DFT results

With SevenNet-l3i5 (machine-learned potential), we obtain for LaTaO2S2 [R-3m] a lowest Γ-point phonon frequency excluding acoustic modes (imaginary reported as negative) of -119.0 cm-1.

With PET-OMat-S (machine-learned potential), we obtain for HfWN2 [P-3m1] a lowest Γ-point phonon frequency excluding acoustic modes (imaginary reported as negative) of 114.3 cm-1.

With MACE-MPA-0+D3(BJ) (machine-learned potential), we obtain for SrPbZr2O6 [Amm2] a lowest Γ-point phonon frequency excluding acoustic modes (imaginary reported as negative) of 45.90 cm-1.

Calculations on BaPbZr2O6 [P4mm] with DFT (PBEsol) yield a lowest Γ-point phonon frequency excluding acoustic modes (imaginary reported as negative) of -83.77 cm-1.

With DFT (PBE), we obtain for ordered HgS0.5Se0.5 [R-3m] a lowest Γ-point phonon frequency excluding acoustic modes (imaginary reported as negative) of -108.3 cm-1.

Calculations on Ga4NP3 [P-4m2] (+2.25% shear strain between [100] and [001]) with GFN1-xTB (tight binding) yield a lowest Γ-point phonon frequency excluding acoustic modes (imaginary reported as negative) of 76.85 cm-1.

Calculations on Zn2SSe [P-4m2] (+1.5% biaxial strain in the (001) plane, other dimensions held) with CHGNet 0.3.0+D3(BJ) (machine-learned potential) yield a lowest Γ-point phonon frequency excluding acoustic modes (imaginary reported as negative) of 83.25 cm-1.

Calculations on ScYAlN3 [P3m1] with DFT (PBEsol) yield a lowest Γ-point phonon frequency excluding acoustic modes (imaginary reported as negative) of 146.6 cm-1.

With PET-OMAD-S (machine-learned potential), we obtain for Pt2SnSi [Pmc21] a lowest Γ-point phonon frequency excluding acoustic modes (imaginary reported as negative) of 11.57 cm-1.

With MACE-MPA-0 (machine-learned potential), we obtain for Fe3Co2Ni7 [Pmm2] a lowest Γ-point phonon frequency excluding acoustic modes (imaginary reported as negative) of 108.6 cm-1.

With PET-OMAD-S (machine-learned potential), we obtain for ordered In0.5Al0.25Ga0.25Sb [P3m1] a lowest Γ-point phonon frequency excluding acoustic modes (imaginary reported as negative) of 29.69 cm-1.

Calculations on ordered Cd0.5Zn0.5S [P3m1] with Stillinger-Weber (force field) yield a lowest Γ-point phonon frequency excluding acoustic modes (imaginary reported as negative) of 98.34 cm-1.